Computed values

Ru(tmm)(CO)2* → Ru(CO)2* + tmm* on the Ru(10-11) surface, tmm: trimethylenemethane; r2SCAN+rVV10//rev-vdW-DF2 (remark: this method puts whole depositions too far uphill); reaction energy (each species adsorbed separately) -0.57 eV
the reaction SiF2(CH3)2* → SiF(CH3)2* + F* on Mo(110); rev-vdW-DF2 (remark: not checked against measurements); reaction energy (each species adsorbed separately) -0.55 eV